Computed values

crystal; symmetry; method; percent change in lattice parameter a per 1% change in volume; percentage lattice strain Δc/c at 1% volume dilatation
tetragonal LaCo2B2; I4/mmm, #139; r²SCAN; 0.25; 0.50